According to DFT-PBEsol, intermetallic CrPdFe3Ni (space group R3m, rhombohedral) (remark: doubtful) has an electronic DOS in a window of about ±0.4 eV centered on the Fermi energy of 0.980 states/eV per atom, a spin polarization near E_F of -29.61 %, an arithmetic mean of the Voigt and Reuss shear moduli of 96.79 GPa, a Hill-averaged Young's modulus of 243.2 GPa, a largest single-site spin moment (m_max) of 2.615 Bohr magnetons and a ν (Hill average) of 0.256.
At the DFT (r2SCAN) level, Al4Bi3In2P3 (space group P3m1, trigonal) shows an electronic DOS in a window of about ±0.4 eV centered on the Fermi energy of 0.122 states/eV per atom.
According to HISS, intermetallic Ti2Pb (space group Cmcm, orthorhombic) has an electronic DOS in a window of about ±0.4 eV centered on the Fermi energy of 0.494 states/eV per atom.
According to hybrid DFT (HSE06), TaW2B6 (tantalum tungsten boride) (space group R-3m, rhombohedral) has an electronic DOS in a window of about ±0.4 eV centered on the Fermi energy of 0.260 states/eV per atom and a highest Γ-point phonon frequency of the simulation cell of 913.7 cm-1.
At the DFT-PBEsol level, intermetallic AgPd3Al3 (space group Imm2, orthorhombic) shows an electronic DOS in a window of about ±0.4 eV centered on the Fermi energy of 0.363 states/eV per atom, an arithmetic mean of the Voigt and Reuss shear moduli of 35.89 GPa, a Hill-averaged Young's modulus of 99.10 GPa, a highest Γ-point phonon frequency of the simulation cell of 327.6 cm-1, a mixing energy relative to Ag4Al3 and Pd4Al3 in the Immm structure of -43.77 meV/atom and a ν (Hill average) of 0.381.
According to revTPSS, intermetallic SrCaPt3Zn (space group R3m, rhombohedral) has an electronic DOS in a window of about ±0.4 eV centered on the Fermi energy of 0.351 states/eV per atom.
According to DFT-PBEsol, Hf6Nb2CrIn3 (space group Cmmm) has an electronic DOS in a window of about ±0.4 eV centered on the Fermi energy of 0.870 states/eV per atom, an arithmetic mean of the Voigt and Reuss shear moduli of 54.87 GPa, a Hill-averaged Young's modulus of 143.1 GPa, a highest Γ-point phonon frequency of the simulation cell of 201.9 cm-1, a mixing energy relative to Hf2CrIn and Hf2NbIn in the P4/mmm structure of 15.29 meV/atom and a ν (Hill average) of 0.304.
According to DFT-PBEsol, intermetallic Nb2Ni3RhAl6 (space group I4mm, tetragonal) (pressure: 10 GPa) has an electronic DOS in a window of about ±0.4 eV centered on the Fermi energy of 0.456 states/eV per atom.
According to HSE12s, SnPb5Si2 (tin lead silicide) (space group I-4, tetragonal) has an electronic DOS in a window of about ±0.4 eV centered on the Fermi energy of 0.120 states/eV per atom.
At the hybrid DFT (HSE06) level, Sn5Se6 (tin selenide) (space group C2/m, monoclinic) shows an electronic DOS in a window of about ±0.4 eV centered on the Fermi energy of 0.338 states/eV per atom.
According to DFT (LDA), HfTa5N6 (space group P-6m2) (on the lattice of HfZr5N6) has an electronic DOS in a window of about ±0.4 eV centered on the Fermi energy of 0.321 states/eV per atom.
At the HISS level, intermetallic HfTi2V6Mn3 (space group Immm, orthorhombic) (-3.6% biaxial strain parallel to (001)) shows an electronic DOS in a window of about ±0.4 eV centered on the Fermi energy of 0.578 states/eV per atom, an E_strain of 49.62 meV/atom and a half-trace of the in-plane stress tensor (compression negative) of -16.89 GPa.
At the optB88-vdW level, BiLaLuSb (space group Cm, monoclinic) shows an electronic DOS in a window of about ±0.4 eV centered on the Fermi energy of 0.176 states/eV per atom.
At the DFT (LDA) level, intermetallic PtCd2 (space group Fm-3m, cubic) (remark: doubtful) shows an electronic DOS in a window of about ±0.4 eV centered on the Fermi energy of 0.332 states/eV per atom.
According to rev-vdW-DF2, intermetallic La2Ir (space group Pnnm, orthorhombic) has an electronic DOS in a window of about ±0.4 eV centered on the Fermi energy of 0.896 states/eV per atom.
At the rev-vdW-DF2 level, intermetallic RhCdAuZn3 (space group I4/mmm, tetragonal) shows an electronic DOS in a window of about ±0.4 eV centered on the Fermi energy of 0.294 states/eV per atom.